Calculated properties

Crystal	Space group	Case	Functional	Result
monoclinic ordered Cs1.5K0.5AgSb	Pm	-	PET-MAD-S 1.6+D3(BJ) (machine-learned potential)	shear modulus (VRH average) 7.85 GPa; E_Hill 20.34 GPa; Poisson's ratio from the Hill-averaged bulk and shear moduli 0.296; longitudinal wave speed c_L in a polycrystal 2.374 km s⁻¹; polycrystalline transverse sound velocity 1.277 km s⁻¹; Debye temperature derived from elastic moduli 125.5 K
tetragonal ordered Cd0.2Zn0.8S0.4Se0.6	I-4m2	-	PET-OMat-S (machine-learned potential)	shear modulus (VRH average) 25.80 GPa; E_Hill 67.34 GPa; elastic modulus C11 98.49 GPa; elastic modulus C12 26.79 GPa; elastic modulus C13 46.87 GPa; elastic modulus C33 80.38 GPa
Pb2HgS2Br2	C2/m	on the lattice of Pb2HgS2I2	rev-vdW-DF2	shear modulus (VRH average) 3.93 GPa; E_Hill 10.54 GPa; Poisson's ratio from the Hill-averaged bulk and shear moduli 0.343
orthorhombic Ag2MgCl2Br2	Cmmm	-	r²SCAN	shear modulus (VRH average) 10.39 GPa; E_Hill 28.24 GPa; Poisson's ratio from the Hill-averaged bulk and shear moduli 0.359; longitudinal wave speed c_L in a polycrystal 3.235 km s⁻¹; polycrystalline transverse sound velocity 1.519 km s⁻¹
monoclinic Sr2V3O8	C2/m	-	MACE-MPA-0 (machine-learned potential)	shear modulus (VRH average) 38.43 GPa; E_Hill 103.1 GPa; Poisson's ratio from the Hill-averaged bulk and shear moduli 0.341; longitudinal wave speed c_L in a polycrystal 6.131 km s⁻¹; polycrystalline transverse sound velocity 3.008 km s⁻¹; Debye temperature derived from elastic moduli 420.2 K
tetragonal Ta5W4	I4/mmm	-	PET-OMat-S (machine-learned potential)	shear modulus (VRH average) 68.32 GPa; E_Hill 186.2 GPa; elastic modulus C11 319.0 GPa; elastic modulus C12 178.3 GPa; elastic modulus C13 177.0 GPa; elastic modulus C33 334.2 GPa
monoclinic MgSbSe2I	C2/m	-	PET-OMAD-S (machine-learned potential)	shear modulus (VRH average) 19.20 GPa; E_Hill 48.11 GPa; Poisson's ratio from the Hill-averaged bulk and shear moduli 0.253; longitudinal wave speed c_L in a polycrystal 3.298 km s⁻¹; polycrystalline transverse sound velocity 1.896 km s⁻¹; Debye temperature derived from elastic moduli 209.5 K
rhombohedral HgGaSbS	R3m	-	r²SCAN	shear modulus (VRH average) 25.82 GPa; E_Hill 66.54 GPa; elastic modulus C11 88.37 GPa; elastic modulus C12 31.51 GPa; elastic modulus C13 30.93 GPa; elastic modulus C33 111.3 GPa
orthorhombic ordered Ta1.5Nb1.5W2Mo2	Amm2	Amm2 order with 67% unlike pairs	PET-OMat-S (machine-learned potential)	shear modulus (VRH average) 77.03 GPa; E_Hill 207.9 GPa; E − E(Cmmm ordering) -0.246 meV atom⁻¹; Poisson's ratio from the Hill-averaged bulk and shear moduli 0.349; longitudinal wave speed c_L in a polycrystal 4.939 km s⁻¹; polycrystalline transverse sound velocity 2.376 km s⁻¹
NaLiHfF6	P312	-	PET-OMat-S (machine-learned potential)	shear modulus (VRH average) 25.90 GPa; E_Hill 66.21 GPa; elastic modulus C11 77.02 GPa; elastic modulus C12 31.38 GPa; elastic modulus C13 35.16 GPa; elastic modulus C33 92.77 GPa
cubic NaBaCdSb	P-43m	-	PBEsol	shear modulus (VRH average) 6.76 GPa; E_Hill 18.55 GPa; frequency of the highest optical mode at Γ in the computed cell 140.8 1/cm; E − E(F-43m ordering) 94.10 meV atom⁻¹; Poisson's ratio from the Hill-averaged bulk and shear moduli 0.372; longitudinal wave speed c_L in a polycrystal 2.533 km s⁻¹
Au2InGaTe4	I-42m	-	r²SCAN	shear modulus (VRH average) 16.95 GPa; E_Hill 45.76 GPa; elastic modulus C11 63.77 GPa; elastic modulus C12 42.99 GPa; elastic modulus C13 44.54 GPa; elastic modulus C33 66.18 GPa
monoclinic Na2YAsO4	P2/m	-	MACE-MPA-0 (machine-learned potential)	shear modulus (VRH average) 51.89 GPa; E_Hill 129.9 GPa; Poisson's ratio from the Hill-averaged bulk and shear moduli 0.252; longitudinal wave speed c_L in a polycrystal 6.096 km s⁻¹; polycrystalline transverse sound velocity 3.511 km s⁻¹; Debye temperature derived from elastic moduli 487.5 K
Mg2ScIn3	Cmmm	-	MACE-MPA-0 (machine-learned potential)	shear modulus (VRH average) 25.22 GPa; E_Hill 65.14 GPa; Poisson's ratio from the Hill-averaged bulk and shear moduli 0.291; longitudinal wave speed c_L in a polycrystal 3.998 km s⁻¹; polycrystalline transverse sound velocity 2.169 km s⁻¹; Debye temperature derived from elastic moduli 254.8 K
Cd3HgSeTe3	P3m1	-	PET-OMat-S (machine-learned potential)	shear modulus (VRH average) 13.78 GPa; E_Hill 36.63 GPa; elastic modulus C11 55.90 GPa; elastic modulus C12 29.91 GPa; elastic modulus C13 21.47 GPa; elastic modulus C33 63.38 GPa
hexagonal LaDyNi4Ga2	P-6m2	-	PET-OMat-S (machine-learned potential)	shear modulus (VRH average) 36.38 GPa; E_Hill 96.01 GPa; elastic modulus C11 175.8 GPa; elastic modulus C12 80.05 GPa; elastic modulus C13 49.95 GPa; elastic modulus C33 115.1 GPa